MgSc2Pd3 (space group P4/mmm), +2.4% uniaxial strain along [110] / r²SCAN / lowest optical phonon at the zone centre (negative if imaginary) 76.30 cm⁻¹